| Crystal | Space group | Theory | Result | lab value |
|---|---|---|---|---|
| LaTiSiO5 | No. 15 | hybrid DFT (HSE06) | clamped-ion dielectric permittivity ε(∞) 3.70; refractive index 1.92; birefringence 0.077; reflectance R (hν < Eg) 0.100; αe 11.3 Å³ per formula unit | - |
| triclinic calcium arsenate fluoride apatite | - | hybrid DFT (HSE06) | clamped-ion dielectric permittivity ε(∞) 2.86; refractive index 1.69; birefringence 0.015; reflectance R (hν < Eg) 0.066; αe 25.6 Å³ per formula unit | Ca5(AsO4)3F (svabite, P63/m): refractive index 1.698 (single crystal, at 589 nm, along c, natural mineral, Harstig, minor P and OH) |
| Mg3MoN4 | No. 31 | DFT (r2SCAN) | clamped-ion dielectric permittivity ε(∞) 4.88; ionic contribution to the dielectric constant 4.76; refractive index 2.21; birefringence 0.082; reflectance R (hν < Eg) 0.142; αe 13.8 Å³ per formula unit | - |
| BaCu2(AsO4)2 | No. 14 | hybrid DFT (HSE06) | clamped-ion dielectric permittivity ε(∞) 3.22; refractive index 1.80; birefringence 0.028; reflectance R (hν < Eg) 0.081; αe 18.5 Å³ per formula unit | - |